Simulation summary

| Formula | Theory | Remark | Relative energy of substitutional Mo, referenced to the most stable Mo state there [eV] | Energy of the Mo–vacancy complex on Ru sites above the most stable Mo configuration there [eV] |
|---|---|---|---|---|
| molybdenum diffusion in the Ru lattice | GGA-PBEsol | the same calculation in r2SCAN missed its lab check | 0.00 | 3.04 |